Calculated properties

According to r2SCAN on HSE06 geometries, the Va_Ga-Be_Ga complex in wurtzite GaN (P6_3mc, No. 186) (charge -2, spin 1, about C1 symmetry, nucleus: Ga with 4 N at 1.92 to 1.97 Å, 1.92 Å from the atom with the most spin) (remark: the sign means little, as η is near 1) has a ⁶⁹Ga quadrupole coupling constant of -14.1 MHz.